Calculated properties

| Formula | Space group | System | Theory | Remark | Result |
|---|---|---|---|---|---|
| Ba4Mg3 | I4/mmm | La substituting for Ba (4-fold site), 1 in 20 | r2SCAN | - | density of states within about 0.4 eV of the Fermi level 0.990 states/eV per atom |
| double perovskite Sr2YSbO6 (010) | - | 5.9 Å thin film | r2SCAN | - | ionization energy 5.10 eV |
| tetragonal intermetallic CoPt4Ni2Cu | P4mm | manganese replacing nickel (site 2 of 2), with 12.5% manganese | r2SCAN | - | density of states within about 0.4 eV of the Fermi level 0.848 states/eV per atom; spin polarisation near the Fermi level -46.21 %; net spin moment of the cell 23.35 μB; largest spin moment on one atom 3.809 μB |
| B19 TiAu (100) | Pmma | 18.4 Å thin film | HSE12s | - | computed band gap 0.00 eV |
| trigonal Ba3MnSb2O6 | P-3m1 | - | CHGNet 0.3.0 (machine-learned potential) | without LO-TO splitting | highest zone-center phonon 478 cm⁻¹ |
| tetragonal intermetallic Co4CuAl5 | P4/mmm | tin replacing aluminum (site 1 of 3), with 4% tin | HSE06 | - | density of states within about 0.4 eV of the Fermi level 0.275 states/eV per atom |
| delafossite CuAlO2 | R-3m | beryllium replacing aluminum, site fraction 1/7 | DD-RSH-CAM | - | net spin moment of the cell 1 μB |
| γ-MoC | P-6m2 | Co substituting for Mo, 1 in 18 | LDA | doubtful: it includes the strain energy of another functional's geometry | substitution energy 2.40 eV |
| triclinic Al2Te2BrI | P1 | - | rev-vdW-DF2 | - | hole mass (harmonic mean over directions) 0.623 m_e |
| monoclinic Cs2I3Br | Cm | - | r2SCAN | - | shear modulus (Hill average) 2.56 GPa; Young's modulus (Hill average) 6.98 GPa; Poisson's ratio (Hill average) 0.361; longitudinal speed of sound in a polycrystal 1.802 km/s; transverse speed of sound in a polycrystal 0.840 km/s; elastic Debye temperature 73.87 K |
| monoclinic indium gallium aluminum phosphide In3GaAl2P6 | Cm | neutral phosphorus vacancy (site 6 of 6), pure-element reservoirs, 36-atom supercell | r2SCAN+rVV10 | - | formation energy 3.09 eV |
| tetragonal intermetallic CoPtNi2 | P4/mmm | neutral nickel-on-platinum antisite, pure-element reservoirs, 32-atom supercell | r2SCAN | - | formation energy 0.62 eV |
| triclinic Sb6S2Se2Te5 | P-1 | neutral selenium-on-antimony antisite (next to 1 S), supercell of 30 atoms | LDA | - | density of states within about 0.4 eV of the Fermi level 0.173 states/eV per atom |
| orthorhombic intermetallic Ba2Mg3In4Al | C222 | zinc replacing magnesium (4-fold site), site fraction 1/9 | HSE06 | doubtful: it includes the strain energy of another functional's geometry | substitution energy 0.13 eV |
| AlPd11Sn4 | Ama2 | far pair | HSE06 | - | computed gap between filled and empty levels 0.000 eV |
| trigonal rubidium thallium sulfide RbTlS | P3m1 | nitrogen replacing sulfur, site fraction 1/9 | r2SCAN | doubtful | substitution energy 4.37 eV |
| tetragonal zirconium platinum silicide ZrPt7Si2 | I4/mmm | - | r2SCAN | - | density of states within about 0.2 eV of the Fermi level 0.209 states/eV per atom |
| tetragonal intermetallic TiVAl2 (110) | P4/mmm | 5.8 Å thin film | r2SCAN | doubtful | work function 4.22 eV |
| BaPtPd2Ga4 | R-3m | neutral Pd-on-Ga antisite (4-fold site), 32-atom cell | PBEsol | - | density of states within about 0.4 eV of the Fermi level 0.386 states/eV per atom |
| NbRuGe | P-6m2 | neutral Ru-on-Ge antisite, 36-atom cell, from the pure elements | HSE06 | doubtful: it includes the strain energy of another functional's geometry | formation energy 2.26 eV |
| rhombohedral cadmium chloride CdCl2 | R-3m | 2D slab, 1 layer thick | r2SCAN+D3(BJ) | - | cleavage energy 0.19 J/m² |
| tetragonal intermetallic Nb5Ru (110) | P4/mmm | 6.8 Å thin film | HISS | doubtful: it includes the strain energy of another functional's geometry | surface energy 2.73 J/m² |
| Ta5Mo | P4/mmm | - | r2SCAN | - | computed band gap 0.00 eV |
| tantalum molybdenum telluride TaMoTe4 | - | 2D slab | LDA | - | work function 5.09 eV |